DFT results

[DFT (r2SCAN)] orthorhombic In₂Pd₂Ca₃ in Pbcm, no. 57: average Ca Bader charge = 1.36 e, average Pd Bader charge = -1.34 e, average In Bader charge = -0.70 e
[DFT (r2SCAN)] NaAlSe2 in I4/mcm: average Na Bader charge = 0.87 e, average Al Bader charge = 2.23 e, average Se Bader charge = -1.55 e
[r2SCAN+rVV10] monoclinic AcBa₂NaTe₄ in P2/m, no. 10: average Na Bader charge = 0.86 e, average Ba Bader charge = 1.40 e, average Ac Bader charge = 1.92 e, average Te Bader charge = -1.40 e
[DFT (r2SCAN)] tetragonal InNi₆Te₂ in I4mm, no. 107: average Ni Bader charge = -0.07 e, average In Bader charge = 0.52 e, average Te Bader charge = -0.06 e
[DFT (r2SCAN)] trigonal ZnNiSb₂ in P-3m1, no. 164: average Ni Bader charge = -0.25 e, average Zn Bader charge = 0.29 e, average Sb Bader charge = -0.02 e
[r2SCAN+rVV10] triclinic C₁₅H₁₀O₂ in P-1, no. 2: average C Bader charge = 0.11 e, average H Bader charge = 0.07 e, average O Bader charge = -1.16 e
[DFT (r2SCAN)] tetragonal NbTiZr₂O in P4/mmm, no. 123: average Zr Bader charge = 0.90 e, average Ti Bader charge = 0.78 e, average Nb Bader charge = -1.07 e, average O Bader charge = -1.52 e
[DFT (r2SCAN)] tetragonal Zn₂RhMg in I4/mmm, no. 139: average Mg Bader charge = 1.60 e, average Rh Bader charge = -1.31 e, average Zn Bader charge = -0.14 e
[r2SCAN+rVV10] rhombohedral S₂₄AsI₃ in R3m, no. 160: average As Bader charge = 0.55 e, average S Bader charge = 0.00 e, average I Bader charge = -0.16 e
[DFT (r2SCAN)] RaTiSi3O9 in P-6c2: average Ra Bader charge = 1.74 e, average Ti Bader charge = 2.46 e, average Si Bader charge = 3.33 e, average O Bader charge = -1.58 e
[DFT (r2SCAN)] cubic Ga₄Co₄Ca₃ in I-43m, no. 217: average Ca Bader charge = 1.36 e, average Co Bader charge = -0.46 e, average Ga Bader charge = -0.55 e
[r2SCAN+rVV10] Rb2CuAmCl6 in C2/m: average Rb Bader charge = 0.88 e, average Cu Bader charge = 0.83 e, average Am Bader charge = 1.86 e, average Cl Bader charge = -0.74 e
[DFT (r2SCAN)] Pd6TeSe in Amm2: average Pd Bader charge = -0.04 e, average Te Bader charge = 0.37 e, average Se Bader charge = -0.13 e
[DFT (r2SCAN)] CeIrPtSi2 in P4/nmm: average Ce Bader charge = 1.63 e, average Ir Bader charge = -1.40 e, average Pt Bader charge = -2.07 e, average Si Bader charge = 0.92 e
[DFT (r2SCAN)] tetragonal ZnCuBaSi₂ in I-4m2, no. 119: average Ba Bader charge = 1.19 e, average Cu Bader charge = -0.16 e, average Zn Bader charge = 0.11 e, average Si Bader charge = -0.57 e
[DFT (r2SCAN)] AgPdPtF6 in P42nm: average Ag Bader charge = 0.87 e, average Pd Bader charge = 1.00 e, average Pt Bader charge = 1.87 e, average F Bader charge = -0.62 e